{"compound": "trigonal Sn3S5Se", "space_group": "P31m, no. 157", "method": "HSE06+D3(BJ)", "calculated minimum direct band gap [eV]": 2.305, "directionally averaged hole effective mass (harmonic mean) [mₑ]": 0.747, "GH [GPa]": 26.86, "aggregate Young's modulus Y (VRH) [GPa]": 66.48, "elastic stiffness constant C11 [GPa]": 140.5, "elastic stiffness constant C12 [GPa]": 37.13}
{"compound": "ZnCd2Al2S6", "space_group": "P1", "system": "on the lattice of ZnCd2Al2Se6", "method": "SG4", "calculated minimum direct band gap [eV]": 1.851}
{"compound": "hexagonal BiSF", "space_group": "P63mc, no. 186", "method": "HSE06", "calculated minimum direct band gap [eV]": 2.687}
{"compound": "tetragonal PbTiO3", "system": "ε_[100] = -2%, uniaxial", "method": "GW (G0W0 from PBEsol)", "calculated minimum direct band gap [eV]": 3.736}